Calculated properties

We ran r²SCAN on triclinic ZnCsSbBrCl₅ (space group P1) and found that its density is 3.093 g cm⁻³, its avg. NN distance rNN is 2.606 angstrom, its a is 6.575 angstrom, its b-axis lattice constant is 6.841 angstrom, its unit cell dimension c is 7.865 angstrom and its average nearest-neighbor distance around Cl (CN = 2) is 2.570 angstrom.
We ran r²SCAN on tetragonal intermetallic Nb₆TaZn (space group I4/mmm) and found that its density is 9.441 g cm⁻³, its avg. NN distance rNN is 2.812 angstrom, its a is 4.651 angstrom, its unit cell dimension c is 13.07 angstrom and its mean distance between the tantalum site and the 8 closest atoms is 2.846 angstrom.